Calculated properties

formula  symmetry  case  experiment  functional  remark  result
C6H8Cl6Cu2N4  #2  -2.4% biaxial strain in the (001) plane, other dimensions held  -  r2SCAN+D3(BJ)  not the ground state  net magnetic moment 0.08 μB/atom
CdI2-type HfSe2  -  -  -  GLLB-SC  -  hole mass (harmonic mean over directions) 0.295 m_e
MoO5Ta  #129  -  -  GGA-PBEsol  -  formation energy -2.37 eV/atom
Mn3NbTi2  #123  -2.25% uniaxial strain along [001]  -  MS-B86bl  -  reflectance at 589 nm 56.84 %; refractive index at 589 nm 5.120; extinction coefficient at 589 nm 3.162; refractive index at 193 nm 0.729; extinction coefficient at 193 nm 2.624
GaN  P42/mnm  -  GaN (wurtzite, P63mc): electron mass 0.2 m_e (at band edge)  LDA  -  mean electron effective mass 0.18 m_e
Br2Cd  -  two-dimensional crystal, +2% uniaxial strain in its plane, at right angles to a shortest lattice vector  -  LDA  -  lowest optical phonon at the zone centre (negative if imaginary) 79.27 cm⁻¹
Ti5Ga  Cmmm  on the lattice of Ti5Sn  -  HSE  -  calculated band gap 0.00 eV
FNiO3Sr2  #129  -  -  r2SCAN+rVV10  -  net magnetic moment 0.14 μB/atom
GdNiO2  #123  at 12 GPa  -  HSE  -  calculated band gap 0.00 eV
Fe2Sb3  #167  -1.5% biaxial strain in the (0001) plane  -  HSE  doubtful  volume 21.8 Å³/atom
Ir7Pd2  #189  -  -  r²SCAN  -  bulk modulus 315 GPa
GeIn2O6Pt  #146  +2.4% uniaxial strain along [0001]  -  GGA-PBEsol  -  volume 12.0 Å³/atom
AlTi6W5  #71  -  -  SevenNet-l3i5 (machine-learned potential)  -  formation energy -0.22 eV/atom
Pt8Zr  #139  -  -  GGA-PBEsol  -  volume 15.4 Å³/atom
AuCu2La  #63  -  -  optB88-vdW  doubtful: it includes the strain energy of another functional's geometry  energy relative to the Amm2 structure -4.01 meV/atom
GaNaO4Pb2  #121  -  -  GGA-PBEsol  -  density 6.866 g/cm³; mean distance to the nearest neighbour 2.075 Å; lattice constant a 5.489 Å; lattice constant c 9.169 Å; mean distance from the Pb site to its 4 nearest neighbours 2.388 Å